Simulation summary

At the PBEsol+DMFT level, Cr3Al2Ga2 (Cmmm) shows a largest lasting magnetic moment of any d shell in the paramagnetic regime of 2.557 μB and a largest instantaneous d-electron local moment of 3.069 μB.
According to PET-MAD-S 1.6 (machine-learned potential), CuZrN2 (P3m1) has a compression modulus of 204 GPa.
According to r2SCAN meta-GGA, MgCdZn4O6 (Cm) has an electron effective mass m* of 0.21 m_e.
According to MS-PBEl, LaPtO4 (P-1) has an average DOS within approximately ±0.2 eV of the Fermi level of 0.562 states/eV per atom.